Calculated properties

ordered Hf0.5Zr0.5TaSi2 in No. 25, ε_biax = -1% in the (001) plane
functional: DFT (r2SCAN)
V/N: 16.8 Å3/atom

InGa3PAs3 in Pm
functional: SevenNet-l3i5 (machine-learned potential)
V/N: 24.4 Å3/atom